Simulation summary

Compound  System  Theory  Remark  Result
CuAu-I Ga0.5Al0.5As  Rh replacing Ga, ordered alloy  r2SCAN with HSE06 band edges  less sure for a partly filled d or f shell; a charge may not be stable  double donor level (+2/+1) above Ev 0.18 eV; double donor level (+2/+1) below Ec 1.67 eV; double acceptor level (-1/-2) above Ev 1.81 eV; double acceptor level (-1/-2) below Ec 0.04 eV
N_O in a-Ga2O3  on a threefold-coordinated O site with Ga neighbors at 1.79, 1.86 and 1.98 Å in the pristine host  HSE06 hybrid DFT  a learned potential made the glass; not checked against measurements, and a related check on crystals missed; one site in one model  transition level (+1/-1) above Ev 1.65 eV